1. glassy Si$_{22}$Sb$_{12}$Se$_{39}$Te$_{27}$: r2SCAN+rVV10 (remark: a learned potential made the glass; this method failed its lab check; its conductivities tend to be low) Allen-Feldman thermal conductivity at 300 K 0.124 W/(m K), thermal diffusivity at 300 K 0.108 mm²/s